Simulation summary

compound	space group	theory	result
Pt1 Se5 Ta1	Cmcm, no. 63	r²SCAN+rVV10	states at the Fermi level 0.20 per eV per atom
F2 Fr3 I1	Immm, no. 71	r²SCAN+rVV10 shifted to the HSE06 gap	refractive index at 589 nm (along a) 1.71; refractive index at 589 nm (along b) 1.71; refractive index at 589 nm (along c) 1.69
ZnGa2Bi2	P4/mbm	DFT-r2SCAN	mean interband ε2 from 800 to 2500 nm 69
La2 Rh2 Sn1	P4/mbm, no. 127	DFT-r2SCAN	mean Bader basin volume (La) 21.2 Å³; mean Bader basin volume (Rh) 23.1 Å³; mean Bader basin volume (Sn) 27.7 Å³
Ni3GaAl2	P4/mmm	DFT-r2SCAN	electrons per atom (filled shells, Al 3p) 2.4; band centre from the Fermi level (filled shells, Al 3p) -4.62 eV
ScZr5In3	P63/mcm	DFT-r2SCAN	plasma frequency 3.05 eV; rms Fermi velocity 3.20 ×10⁵ m/s; resistivity times mean free path 18.2 ×10⁻¹⁶ Ω m²; lowest plasma frequency 1.98 eV; highest plasma frequency 4.47 eV; resistivity times mean free path along best axis 8.72 ×10⁻¹⁶ Ω m²
Co5 Fe1	P4/mmm, no. 123	DFT-r2SCAN	states at the Fermi level per eV per atom of its element (Fe 3d) 0.45; states at the Fermi level per eV per atom of its element (Co 3d) 0.54
Li3 Np1 Se4	P2/c, no. 13	DFT-HSE06	calculated band gap 0.73 eV
Al2 Co1 Ga1	Cmcm, no. 63	DFT-r2SCAN	mean Bader charge (Co) -2.46 e; mean Bader charge (Ga) -0.08 e; mean Bader charge (Al) 1.27 e
Na2 Pa1 S6 Ti2	C2/m, no. 12	DFT-r2SCAN	quadrupole coupling size (Ti) 5.20 MHz; highest NQR line (Ti) 1.11 MHz
Ga2 Mg1 Ru1 Sc4	R-3m, no. 166	DFT-r2SCAN	quadrupole coupling size (Ru) 70.9 MHz; highest NQR line (Ru) 21.3 MHz; field gradient Vzz (Ga) 2.17 ×10²¹ V/m²; field gradient's asymmetry (Ga) 0.00; quadrupole coupling size (Ga) 8.97 MHz; highest NQR line (Ga) 4.49 MHz
Bi2 Cs4 Zn1	C222<sub>1</sub>, no. 20	r²SCAN+rVV10	electron mass (along c) 0.17 m_e; electron mass (along b) 0.24 m_e; electron mass (along a) 0.24 m_e